First-principles data

Co<sub>2</sub>FeAl (space group P4/mmm) by r²SCAN + spin-orbit coupling => MAE/V -0.19 MJ/m³, magnetocrystalline anisotropy (MCA) -0.018 meV per magnetic atom
Zr<sub>5</sub>VSb<sub>2</sub> (space group I4/mcm) by r²SCAN + spin-orbit coupling => MAE/V 0.075 MJ/m³, magnetocrystalline anisotropy (MCA) 0.081 meV per magnetic atom
CoRh<sub>6</sub>Pt (space group C2/m) by r²SCAN + spin-orbit coupling => MAE/V 0.84 MJ/m³, magnetocrystalline anisotropy (MCA) 0.57 meV per magnetic atom
Cr2B (space group Fddd) by r²SCAN + spin-orbit coupling => MAE/V 0.17 MJ/m³, magnetocrystalline anisotropy (MCA) 0.015 meV per magnetic atom
Zr<sub>6</sub>FeZn (space group I4/mmm) by r²SCAN + spin-orbit coupling => MAE/V 0.046 MJ/m³, magnetocrystalline anisotropy (MCA) 0.047 meV per magnetic atom
MnIn<sub>2</sub>F<sub>8</sub> (space group C2/m) by r²SCAN + spin-orbit coupling => MAE/V 0.016 MJ/m³, magnetocrystalline anisotropy (MCA) 0.015 meV per magnetic atom
MgCo2NiC (space group P4/mmm) by r²SCAN + spin-orbit coupling => MAE/V 1.27 MJ/m³, magnetocrystalline anisotropy (MCA) 0.22 meV per magnetic atom
Mo<sub>2</sub>Fe<sub>3</sub>Ni (space group P6<sub>3</sub>/mmc) by r²SCAN + spin-orbit coupling => MAE/V 1.33 MJ/m³, magnetocrystalline anisotropy (MCA) 0.21 meV per magnetic atom
CrAlB<sub>4</sub> (space group Immm) by r²SCAN + spin-orbit coupling => MAE/V 0.053 MJ/m³, magnetocrystalline anisotropy (MCA) 0.016 meV per magnetic atom
Mn<sub>3</sub>CrTe<sub>4</sub> (space group P-3m1) by r²SCAN + spin-orbit coupling => MAE/V -1.01 MJ/m³, magnetocrystalline anisotropy (MCA) -0.30 meV per magnetic atom
MnFe<sub>2</sub>Ni (space group I4/mmm) by r²SCAN + spin-orbit coupling => MAE/V 1.45 MJ/m³, magnetocrystalline anisotropy (MCA) 0.14 meV per magnetic atom, magnetocrystalline anisotropy field μ₀H_A 7.0 T, magnetic hardness parameter κ 2.59, upper limit of the energy product 54 kJ/m³
WNi<sub>6</sub>Rh (space group I4/mmm) by r²SCAN + spin-orbit coupling => MAE/V -0.42 MJ/m³, magnetocrystalline anisotropy (MCA) -0.12 meV per magnetic atom
Fe<sub>3</sub>NiRh<sub>2</sub> (space group Cmmm) by r²SCAN + spin-orbit coupling => MAE/V 0.0058 MJ/m³, magnetocrystalline anisotropy (MCA) 0.0007 meV per magnetic atom
CaCoZn<sub>3</sub> (space group Cmcm) by r²SCAN + spin-orbit coupling => MAE/V 0.14 MJ/m³, magnetocrystalline anisotropy (MCA) 0.073 meV per magnetic atom
Ni<sub>7</sub>Pd (space group P-6m2) by r²SCAN + spin-orbit coupling => MAE/V -1.89 MJ/m³, magnetocrystalline anisotropy (MCA) -0.15 meV per magnetic atom
WFeB (space group Pnma) by r²SCAN + spin-orbit coupling => MAE/V 3.12 MJ/m³, magnetocrystalline anisotropy (MCA) 0.61 meV per magnetic atom
Fe2CoZnN (space group P4/mmm) by r²SCAN + spin-orbit coupling => MAE/V 2.92 MJ/m³, magnetocrystalline anisotropy (MCA) 0.33 meV per magnetic atom, magnetocrystalline anisotropy field μ₀H_A 5.7 T, magnetic hardness parameter κ 1.48, upper limit of the energy product 334 kJ/m³
Zr<sub>4</sub>FeRu<sub>3</sub> (space group P4/mmm) by r²SCAN + spin-orbit coupling => MAE/V -0.067 MJ/m³, magnetocrystalline anisotropy (MCA) -0.057 meV per magnetic atom
FeCo<sub>5</sub> (space group C2/m) by r²SCAN + spin-orbit coupling => MAE/V 0.056 MJ/m³, magnetocrystalline anisotropy (MCA) 0.0039 meV per magnetic atom
Ni<sub>4</sub>N (space group Pm-3m) by r²SCAN + spin-orbit coupling => MAE/V -0.67 MJ/m³, magnetocrystalline anisotropy (MCA) -0.21 meV per magnetic atom
Fe2TiO5 (space group Cmcm) by r²SCAN + spin-orbit coupling => MAE/V 0.25 MJ/m³, magnetocrystalline anisotropy (MCA) 0.073 meV per magnetic atom
Co<sub>3</sub>Ni<sub>2</sub>Rh<sub>2</sub> (space group C2/m) by r²SCAN + spin-orbit coupling => MAE/V 0.35 MJ/m³, magnetocrystalline anisotropy (MCA) 0.036 meV per magnetic atom, magnetocrystalline anisotropy field μ₀H_A 0.68 T, magnetic hardness parameter κ 0.52, upper limit of the energy product 330 kJ/m³
V<sub>4</sub>WFe (space group P4/mmm) by r²SCAN + spin-orbit coupling => MAE/V 0.42 MJ/m³, magnetocrystalline anisotropy (MCA) 0.071 meV per magnetic atom
Fe<sub>2</sub>NiPd<sub>9</sub> (space group P4/mmm) by r²SCAN + spin-orbit coupling => MAE/V -0.87 MJ/m³, magnetocrystalline anisotropy (MCA) -0.31 meV per magnetic atom
Y<sub>2</sub>Ti<sub>2</sub>Co<sub>15</sub> (space group R-3m) by r²SCAN + spin-orbit coupling => MAE/V 0.49 MJ/m³, magnetocrystalline anisotropy (MCA) 0.051 meV per magnetic atom, magnetocrystalline anisotropy field μ₀H_A 1.2 T, magnetic hardness parameter κ 0.78, upper limit of the energy product 201 kJ/m³
Zr<sub>2</sub>Mn<sub>3</sub>Al (space group P6<sub>3</sub>/mmc) by r²SCAN + spin-orbit coupling => MAE/V 0.083 MJ/m³, magnetocrystalline anisotropy (MCA) 0.018 meV per magnetic atom
MnCo3 (space group P4/mmm) by r²SCAN + spin-orbit coupling => MAE/V -1.14 MJ/m³, magnetocrystalline anisotropy (MCA) -0.083 meV per magnetic atom
Sc<sub>2</sub>FeAl (space group P4/mmm) by r²SCAN + spin-orbit coupling => MAE/V -0.23 MJ/m³, magnetocrystalline anisotropy (MCA) -0.10 meV per magnetic atom
Ba4CdRu3O12 (space group C2/m) by r²SCAN + spin-orbit coupling => MAE/V 0.047 MJ/m³, magnetocrystalline anisotropy (MCA) 0.029 meV per magnetic atom
MnAu3 (space group I4/mmm) by r²SCAN + spin-orbit coupling => MAE/V 0.12 MJ/m³, magnetocrystalline anisotropy (MCA) 0.051 meV per magnetic atom
V<sub>8</sub>Fe (space group I4/mmm) by r²SCAN + spin-orbit coupling => MAE/V 0.024 MJ/m³, magnetocrystalline anisotropy (MCA) 0.0035 meV per magnetic atom, magnetocrystalline anisotropy field μ₀H_A 0.29 T, magnetic hardness parameter κ 0.83, upper limit of the energy product 9 kJ/m³
FeV2S4 (space group C2/m) by r²SCAN + spin-orbit coupling => MAE/V 0.17 MJ/m³, magnetocrystalline anisotropy (MCA) 0.040 meV per magnetic atom